{"formula": "CaYAgS3", "sg": "#12", "xc": "HSE06 hybrid DFT", "cell parameter a [angstrom]": 17.17, "lattice constant b [angstrom]": 3.881, "lattice parameter c [angstrom]": 8.213, "ρ_calc [g/cm³]": 4.167, "avg. NN distance r_NN [angstrom]": 2.675, "angle between the a and c axes of the conventional cell [°]": 104.1}